With rev-vdW-DF2, we obtain for the elementary step RuH(PF$_2$)(PF$_3$)$_2$* + * → RuH(PF$_2$)(PF$_3$)* + PF$_3$* on Ru(0001) (remark: this method missed its lab check; an earlier saddle may be higher) an activation barrier from the adsorbed reactant of 0.62 eV.
With optB88-vdW//rev-vdW-DF2, we obtain for the reaction MoH2* → MoH* + H* on Mo(110) (remark: the same calculation in rev-vdW-DF2 missed its lab check) an activation barrier from the adsorbed reactant of 0.29 eV.